DFT results

| compound | symmetry | case | theory | result |
|---|---|---|---|---|
| monoclinic Si2Ge3C3 | No. 8 | - | GFN1-xTB (tight binding) | elastic Debye temperature 559.0 K |
| K2LiSb | Cmcm | Co substituting for Li, 1 in 8 | r²SCAN | net spin moment of the cell 2 μB; largest spin moment on one atom 1.962 μB |